Simulation summary

r2SCAN run on Nb₅TiC₄(001) surface in #12, top layer Nb, then Nb and C finished: WF = 3.65 eV
r2SCAN run on monoclinic HfO₂, complex of a strontium substitutional on hafnium and a fluorine interstitial (remark: Sr_Hf–F_i can rearrange into a lower defect) finished: metastable (2-/3-) CTL above the VBM = 1.17 eV
r2SCAN run on Sc₆GeTe₅(010) surface in #12, top layer Te, then Te and 2 Sc finished: direction-averaged surface stress (tensile positive) = 1.1 N/m
r2SCAN with HSE06 band edges run on Al₂Ca₃O₆ in #139, calcium vacancy, 4e site (0, 0, 0.18) (remark: further charges may be stable) finished: (-/2-) CTL above the VBM = 0.84 eV, (-/2-) CTL below the CBM = 3.37 eV
r2SCAN with HSE06 band edges run on HfLi₂O₃ in #15, neodymium substitutional on lithium, Wyckoff 4e, fractional coordinates (0, 0.24, 0.25), defect formation energy minimized over allowed chemical potentials finished: defect formation energy at the valence band maximum (q = +2) = -6.80 eV, defect formation energy at the valence band maximum (q = +1) = -1.73 eV, defect formation energy at the valence band maximum (q = 0) = 3.53 eV, defect formation energy at the valence band maximum (q = -1) = 9.19 eV, defect formation energy at the valence band maximum (q = -2) = 14.86 eV, defect formation energy at the valence band maximum (q = -3) = 20.80 eV
HSE06 run on diamond-cubic Ge, copper interstitial finished: (+/0) CTL above the VBM = 0.77 eV, (+/0) CTL below the CBM = 0.00 eV [lab value: Ge (Fd-3m): defect level above the valence band 0.23 eV (for Cu, interstitial Cu, deep donor, level H3, p-type, DLTS), defect level above the valence band 0.23 eV (single crystal, for Cu, interstitial, deep donor, DLTS)]
r2SCAN run on Ga₃Pd₂La(0001) surface in #191, top layer a half layer of Ga, then LaPd₂ finished: WF = 4.54 eV
r2SCAN with HSE06 band edges run on ZnHgS₂ in #115, lanthanum substitutional on mercury, optimal growth conditions for forming the defect finished: energy of defect formation with the Fermi level at the gap centre = 1.16 eV
r2SCAN run on LiSr3RuO6 in R-3c, (01-12) surface, ending in half a plane of LiSr over O finished: direction-averaged surface stress (tensile positive) = 0.2 N/m
r2SCAN with HSE06 band edges run on Ag2ZnSiS4 in Pc, Ag on Zn's site, in the growth that favours it most (remark: further charges may be stable) finished: energy of defect formation with the Fermi level at the gap centre = -0.16 eV
r2SCAN run on ZnMg₃O₄ in #8, neutral zinc vacancy, under zinc-rich conditions finished: formation energy before relaxation = 7.27 eV, change in net magnetic moment = 2 μ_B
HSE06 run on chalcopyrite GaAgSe₂, silver self-interstitial finished: (+/0) CTL above the VBM = 1.42 eV, (+/0) CTL below the CBM = 0.01 eV
r2SCAN run on AlPt₇Ca₂P₃(116) surface in #119, top layer PtP, then 2 Pt finished: WF = 4.45 eV
r2SCAN with HSE06 band edges run on ZnCu₂SiTe₃S in #8, tellurium vacancy, 4b site (0.12, 0.24, 0.73), under growth conditions most favorable to the defect (remark: further charges may be stable) finished: defect formation energy at the valence band maximum (q = 0) = 2.15 eV
HSE06 run on SrXe₃F₁₈P₂(001) surface in #12, top layer F, then F (out of Xe₂F), F₂P, F, F, 2 F, 2 Xe (out of Xe₂F), 2 F, Sr and 2 F, from the bulk band edges finished: electron affinity (EA) = 6.61 eV
PBE0 run on monoclinic ZrO₂, complex of a carbon substitutional on oxygen and a hafnium substitutional on zirconium finished: (4+/3+) CTL above the VBM = 2.99 eV, (3+/+) CTL above the VBM = 3.32 eV, (+/2-) CTL above the VBM = 3.35 eV